| Crystal | Symmetry | Functional | Calculated minimum direct energy gap [eV] |
|---|---|---|---|
| PtHfS₄ | P2/m, #10 | PBE+D3(BJ) | 0.915 |